[r2SCAN] hydrogen interstitial (H_i) in a-In-W-Zn-O with In:W:Zn = 3:1:2, q = +1, hydroxyl site: O coordinated by In (2.10 Å), In (2.20 Å), In (2.45 Å), next O 1.87 Å away from H (remark: a learned potential made the glass; this method's wavenumbers just missed their lab check): harmonic O–H stretch wavenumber = 3639 cm⁻¹, O–H bond length = 0.970 angstrom, Bader net charge on hydrogen = 0.61 e
[r2SCAN] interstitial H in amorphous In-Ga-Mg oxide (In:Ga:Mg = 1:1:1), charge -1, as a hydroxyl whose O is bonded to Mg at 2.07 Å, In at 2.11 Å, Mg at 2.62 Å, with the next O 1.8 Å from H (remark: a learned potential made the glass; this method's wavenumbers just missed their lab check): harmonic O–H stretch wavenumber = 3235 cm⁻¹, O–H bond length = 0.988 angstrom, Bader net charge on hydrogen = 0.60 e
[r2SCAN] interstitial hydrogen in amorphous indium yttrium oxide (In:Y = 5:1), defect charge -1, OH group bound through O to two Y (2.30, 2.48 Å) and one In (2.32 Å), next-nearest O at 2.09 Å from H (remark: a learned potential made the glass; this method's wavenumbers just missed their lab check): harmonic O–H stretch wavenumber = 3675 cm⁻¹, O–H bond length = 0.968 angstrom, Bader net charge on hydrogen = 0.55 e
[r2SCAN] hydrogen interstitial (H_i) in a-In-Al-Zn-O with In:Al:Zn = 3:1:2, q = -1, hydroxyl site: O coordinated by Zn (2.02 Å), Zn (2.05 Å), In (2.24 Å), next O 1.79 Å away from H (remark: a learned potential made the glass; this method's wavenumbers just missed their lab check): harmonic O–H stretch wavenumber = 3214 cm⁻¹, O–H bond length = 0.992 angstrom, Bader net charge on hydrogen = 0.61 e
[r2SCAN] hydrogen interstitial (H_i) in a-In-Ga-Sn-O with In:Ga:Sn = 1:1:1, charge +1, hydroxyl configuration, O coordinated to Sn at 2.04 Å and In at 2.21 Å, second-nearest O to H at 1.59 Å (remark: a learned potential made the glass; this method's wavenumbers just missed their lab check): harmonic O–H stretch wavenumber = 3060 cm⁻¹, O–H bond length = 0.997 angstrom, Bader net charge on hydrogen = 0.62 e
[r2SCAN] interstitial hydrogen in amorphous tin zinc oxide (Sn:Zn = 1:2), in charge state -1, bonded as H–O(Zn)2 with O–Zn distances 1.89, 1.99 Å, next O 1.75 Å from H (remark: a learned potential made the glass; this method's wavenumbers just missed their lab check): harmonic O–H stretch wavenumber = 3447 cm⁻¹, O–H bond length = 0.977 angstrom, Bader net charge on hydrogen = 0.62 e
[r2SCAN] interstitial hydrogen in amorphous indium lanthanum oxide (In:La = 5:1), q = +1, hydroxyl site: O coordinated by In (2.17 Å), In (2.24 Å), In (2.40 Å), next O 1.64 Å away from H (remark: a learned potential made the glass; this method's wavenumbers just missed their lab check): harmonic O–H stretch wavenumber = 2870 cm⁻¹, O–H bond length = 1.009 angstrom, Bader net charge on hydrogen = 0.62 e
[r2SCAN] interstitial hydrogen in amorphous indium tin oxide (In:Sn = 1:1), charge +1, H bonded to an O whose neighbours are Sn at 2.09 Å, In at 2.31 Å, In at 2.37 Å, next O at 1.74 Å from the H (remark: a learned potential made the glass; this method's wavenumbers just missed their lab check): harmonic O–H stretch wavenumber = 3160 cm⁻¹, O–H bond length = 0.993 angstrom, Bader net charge on hydrogen = 0.62 e
[r2SCAN] interstitial hydrogen in amorphous indium germanium oxide (In:Ge = 5:1), q = +1, hydroxyl site: O coordinated by In (2.13 Å), In (2.19 Å), In (2.29 Å), next O 1.66 Å away from H (remark: a learned potential made the glass; this method's wavenumbers just missed their lab check): harmonic O–H stretch wavenumber = 3150 cm⁻¹, O–H bond length = 0.993 angstrom, Bader net charge on hydrogen = 0.61 e
[r2SCAN] interstitial hydrogen in amorphous indium silicon oxide (In:Si = 14:1), q = +1, hydroxyl site: O coordinated by In (2.22 Å), In (2.28 Å), In (2.44 Å), next O 1.82 Å away from H (remark: a learned potential made the glass; this method's wavenumbers just missed their lab check): harmonic O–H stretch wavenumber = 3306 cm⁻¹, O–H bond length = 0.986 angstrom, Bader net charge on hydrogen = 0.61 e
[r2SCAN] interstitial H in amorphous In-W oxide (In:W = 5:1), charge -1, as a hydroxyl whose O is bonded to In at 2.10 Å, In at 2.23 Å, with the next O 1.65 Å from H (remark: a learned potential made the glass; this method's wavenumbers just missed their lab check): harmonic O–H stretch wavenumber = 3265 cm⁻¹, O–H bond length = 0.986 angstrom, Bader net charge on hydrogen = 0.61 e
[r2SCAN] interstitial hydrogen in amorphous indium tin oxide (In:Sn = 9:1), in charge state -1, bonded as H–O(In)2 with O–In distances 2.10, 2.15 Å, next O 1.68 Å from H (remark: a learned potential made the glass; this method's wavenumbers just missed their lab check): harmonic O–H stretch wavenumber = 3210 cm⁻¹, O–H bond length = 0.990 angstrom, Bader net charge on hydrogen = 0.62 e
[r2SCAN] hydrogen interstitial (H_i) in a-Al-Sn-Zn-O with Al:Sn:Zn = 1:2:4, defect charge +1, OH group bound through O to two Zn (1.98, 2.34 Å) and one Sn (2.09 Å), next-nearest O at 1.57 Å from H (remark: a learned potential made the glass; this method's wavenumbers just missed their lab check): harmonic O–H stretch wavenumber = 2870 cm⁻¹, O–H bond length = 1.008 angstrom, Bader net charge on hydrogen = 0.64 e
[r2SCAN] interstitial H in amorphous In-Si oxide (In:Si = 5:1), charge +1, as a hydroxyl whose O is bonded to In at 2.08 Å, In at 2.18 Å, In at 2.46 Å, with the next O 1.71 Å from H (remark: a learned potential made the glass; this method's wavenumbers just missed their lab check): harmonic O–H stretch wavenumber = 3254 cm⁻¹, O–H bond length = 0.989 angstrom, Bader net charge on hydrogen = 0.64 e